First-principles data

## 2H-AlN, Al-site Sc neighboring Al-site B, charge +1, spin 1/2, about Cs symmetry, nucleus: N with 1 B at 1.48 Å, 2 Al at 1.93 Å and 1 Sc at 2.12 Å, 3.25 Å from the atom with the most spin
HSE06 results
principal ¹⁴N hyperfine value (smallest in size): 0.14 MHz
principal ¹⁴N hyperfine value (middle in size): 0.17 MHz
principal ¹⁴N hyperfine value (largest in size): 4.09 MHz
core-polarization part of the isotropic ¹⁴N hyperfine coupling: -1.20 MHz